Computed values

According to r2SCAN with HSE06's shift, amorphous Ta57Si34Nb9 oxide (remark: a learned potential made the glass) has a calculated E_g (Tauc) of 4.66 eV and an index of refraction (n) for 633 nm light of 1.941. At the r2SCAN with HSE06's shift level, Te₀.₄Se₀.₃₄As₀.₂₆ glass (remark: a learned potential made the glass) shows an index of refraction (n) for 1550 nm light of 3.757. According to r2SCAN, amorphous In67Ga14Zn11Al8 oxide (remark: a learned potential made the glass) has a static k value of 15.5. According to r2SCAN with HSE06's shift, Nb₀.₃₈Te₀.₆₂O₂.₁₉ glass (remark: a learned potential made the glass) has a calculated E_g (Tauc) of 3.59 eV and an index of refraction (n) for 633 nm light of 2.156. At the r2SCAN with HSE06's shift level, Hf₀.₅₂Y₀.₃₄Al₀.₁₄O₁.₇₆ glass (remark: a learned potential made the glass) shows a calculated E_g (Tauc) of 5.54 eV and an index of refraction (n) for 633 nm light of 2.024. According to r2SCAN+rVV10, amorphous In42Sn24Hf22Zn12 oxide (remark: a learned potential made the glass) has a mass density of 7.356 g cm⁻³, an elastic modulus of 125 GPa, a mean cation coordination number of 5.78, a bond length averaged over all bonds of 2.112 angstrom and a formation energy of -2.24 eV atom⁻¹. At the r2SCAN level, Al₀.₆₆Si₀.₃₄O₁.₆₇ glass (remark: a learned potential made the glass) shows a static k value of 7.08. According to r2SCAN with HSE06's shift, Te₀.₄₄Ge₀.₃₅Se₀.₂₁ glass (remark: a learned potential made the glass) has an index of refraction (n) for 1550 nm light of 3.846. At the r2SCAN+rVV10 level, Hf₀.₆Ta₀.₃₅Si₀.₀₅O₂.₁₇ glass (remark: a learned potential made the glass) shows a mass density of 8.520 g cm⁻³, an elastic modulus of 127 GPa, a mean cation coordination number of 6.17, a bond length averaged over all bonds of 2.054 angstrom and a formation energy of -3.41 eV atom⁻¹. According to r2SCAN+rVV10, amorphous Al59Si34Hf7 oxynitride with 46% N (remark: a learned potential made the glass) has a mass density of 3.654 g cm⁻³, an elastic modulus of 184 GPa, a mean cation coordination number of 4.33, a bond length averaged over all bonds of 1.831 angstrom and a formation energy of -2.22 eV atom⁻¹. At the r2SCAN level, In₀.₇₆Zn₀.₁₈Hf₀.₀₆O₁.₄₄ glass (remark: a learned potential made the glass) shows a static k value of 15.4. According to r2SCAN, amorphous Fe53Ni32Zr15 (remark: a learned potential made the glass) has a mass density of 7.863 g cm⁻³, an average number of nearest neighbors per atom of 12.4, a bond length averaged over all bonds of 2.652 angstrom and a formation energy of -0.0422 eV atom⁻¹.